* alpha-quartz SiO2 [P3221], B on Si's site next to interstitial H, charge +1, spin 1/2, about C1 symmetry: DFT-HSE06 (remark: HSE06, which gave the structure, may spread the hole too far) total spin population on the B atoms -0.02 electrons, total spin population on the H atoms 0.00 electrons, total spin population on the O atoms 1.03 electrons, total spin population on the Si atoms -0.01 electrons